Simulation summary

beta-Sn (I41/amd) | DFT (LDA) | density of states within about 0.2 eV of the Fermi energy 0.509 states/eV per atom | mean carrier speed at the Fermi energy 12.26 10⁵ m/s
Ni2GeSi(100) (Pmn21), 5.1 Å thick layer | DFT (PBE) | density of states within about 0.2 eV of the Fermi energy 0.529 states/eV per atom
PtNiTe2 (P-3m1) | optB88-vdW | density of states within about 0.2 eV of the Fermi energy 0.660 states/eV per atom
HfZr2NbN4(11-20) (P-6m2), 7.7 Å thick layer | DFT (PBEsol) | density of states within about 0.2 eV of the Fermi energy 0.595 states/eV per atom
CoNiAl2, (110)-oriented slab, ~10 Å thick, outermost Al replaced by Cu | DFT (r2SCAN) | density of states within about 0.2 eV of the Fermi energy 0.524 states/eV per atom | spin polarization near EF -18.54 % | largest on-site spin moment 1.758 μB
TaMoS4 (Cm), sheet, 1 layer | rev-vdW-DF2 | density of states within about 0.2 eV of the Fermi energy 0.464 states/eV per atom
Ta (Pm-3n) | DFT (PBEsol) | density of states within about 0.2 eV of the Fermi energy 0.989 states/eV per atom
NbWSi4 (Cmmm) | DFT (r2SCAN) | density of states within about 0.2 eV of the Fermi energy 0.238 states/eV per atom
ReSTe (P63mc), sheet, 1 layer | LDA (VWN) | density of states within about 0.2 eV of the Fermi energy 0.730 states/eV per atom
L10 NiFe(110), 8.7 Å thick layer | WC | density of states within about 0.2 eV of the Fermi energy 0.878 states/eV per atom | spin polarization near EF -54.23 % | largest on-site spin moment 2.899 μB
Cu (Fm-3m), (110) surface, 8.7 Å film | DFT (PBEsol) | density of states within about 0.2 eV of the Fermi energy 0.280 states/eV per atom
CrTiHfN3 (I4mm) | DFT (PBEsol) | density of states within about 0.2 eV of the Fermi energy 0.362 states/eV per atom | spin polarization near EF -6.08 % | largest on-site spin moment 1.945 μB